Within r2SCAN-L, wurtzite BeO [P63mc] (under +5.4% shear between [0001] and [1-100]) is found to have an energy relative to the unstrained cell of 8.875 meV/atom and a shear stress of 7.611 GPa. Within PBEsol, Nb2CoIr3 [R-3m] (remark: without LO-TO splitting) is found to have a highest zone-center phonon of 336 cm⁻¹. Within PBEsol, SbInSe2 [R-3m] is found to have a bulk modulus of 46 GPa. Within HSE06, RbNaAg2Se2 [P-3m1] is found to have a density of 5.114 g/cm³, a mean distance to the nearest neighbour of 2.881 Å, a lattice constant a of 4.555 Å, a lattice constant c of 8.712 Å and a mean distance from the Rb site to its 12 nearest neighbours of 3.671 Å. Li4BaP2 [R-3m] was studied in PBEsol, where its electron effective mass equals 0.42 electron masses. Pd3Si2 [R-3m] (biaxial ε_∥ = +1.2%, (0001) plane) was studied in BLYP, where its density of states within about 0.2 eV of the Fermi level equals 0.461 states/eV per atom. Within r2SCAN+D3(BJ)-ATM, HfThCl8 [I-4m2] is found to have a volume of 24.8 Å³ per atom. Na2HgTe [Fm-3m] was studied in r2SCAN, where its electron effective mass equals 0.23 electron masses. Within HSEsol, V3Cu [Cmmm] (at 10 gigapascals) is found to have a calculated band gap of 0.00 eV. ordered Ba0.5Sr0.25Ca0.25S [P2/m] was studied in TASK, where its calculated band gap equals 3.63 eV. Sr2BiInS5 [Cmc21] was studied in PET-OMat-S+D3(BJ) (machine-learned potential), where its formation energy equals -1.38 eV per atom. Bi2InO4F [C2/m] was studied in r2SCAN, where its lowest optical phonon at the zone centre (negative if imaginary) equals 56.38 cm⁻¹, its mean electronic relative permittivity equals 5.365 and its long-wavelength refractive index (mean over directions) equals 2.316. Ti2Cu2C [R-3m] (keeping the Ti2Au2C lattice) was studied in HSE12s+SOC, where its calculated band gap equals 0.00 eV. Within HSE06, Ag3Te [Pm-3m] is found to have a calculated band gap of 0.00 eV. Within PBEsol, ScTiRu [P-62m] (remark: doubtful) is found to have a resistivity from phonons at 300 K (in the basal plane) of 228.5 μΩ cm, a resistivity from phonons at 300 K (along c) of 167.6 μΩ cm, an electron-phonon coupling constant λ of 1.078 and an electrons' mean free path at 300 K of 0.977 nm. Within HSE06, AgInSe2 [R-3m] (ε_[1-100] = +1.5%, uniaxial) is found to have a calculated band gap of 0.64 eV. Experimentally, unstrained AgInSe2 (chalcopyrite, I-42d) has a band gap of 1.24 eV (direct). Within MACE-MPA-0 (machine-learned potential), RbKNaSb [F-43m] is found to have a bulk modulus of 13 GPa. Within MACE-MPA-0 (machine-learned potential), ordered RuGe0.5Si0.5 [Fm-3m] is found to have a formation energy of -0.42 eV per atom. Within TASK, Na2InAlSe2S2 [C2] is found to have a hole mass (harmonic mean over directions) of 0.898 m_e. Within SevenNet-0 (machine-learned potential), Y2AuZnSi2 [P-6m2] is found to have a lowest optical phonon at the zone centre (negative if imaginary) of 60.82 cm⁻¹. Sr2SbH [P4/nmm] was studied in PBEsol on HSE06 bands with spin–orbit coupling, where its electron mobility at 300 K (mean over directions) equals 67.02 cm²/(V s), its electron mobility at 300 K (in the basal plane) equals 59.03 cm²/(V s), its electron mobility at 300 K (along c) equals 82.99 cm²/(V s), its hole mobility at 300 K (mean over directions) equals 43.36 cm²/(V s), its hole mobility at 300 K (in the basal plane) equals 46.77 cm²/(V s) and its hole mobility at 300 K (along c) equals 36.53 cm²/(V s). Ba2NiHg [R3m] (keeping the Ba2NiZn lattice) was studied in HSE06 (remark: without LO-TO splitting), where its highest zone-center phonon equals 174 cm⁻¹. Within LAK, AuGaTe2 [I-42d] is found to have a volume of 31.9 Å³ per atom. Ta5Au [C2/m] was studied in HSE06 (remark: without LO-TO splitting), where its highest zone-center phonon equals 185 cm⁻¹.